Simulation summary

We ran LDA on LiBS₂ (lithium metathioborate) (No. 156) ([0001] axis strained by +2%, remaining dimensions unchanged) and found that its direction-averaged hole mass m_h (harmonic mean) is 0.866 m_0, its energy difference ΔE with respect to the unstrained lattice is 2.073 meV atom⁻¹ and its uniaxial stress (tension positive) is 2.443 GPa.
We ran GFN1-xTB (tight binding) on W₄SSe₇ (No. 156) (+0.8% (0001) biaxial strain) and found that its direction-averaged hole mass m_h (harmonic mean) is 0.815 m_0, its energy difference ΔE with respect to the unstrained lattice is 1.462 meV atom⁻¹ and its half-trace of the in-plane stress tensor (compression negative) is 1.579 GPa.
When Ba₃SnTi₂O₉ (No. 65) is calculated with PBEsol (remark: doubtful), the direction-averaged hole mass m_h (harmonic mean) is 1.227 m_0.
When Cd₂Zn₃Te₅ (No. 160) is calculated with rSCAN, the direction-averaged hole mass m_h (harmonic mean) is 0.265 m_0.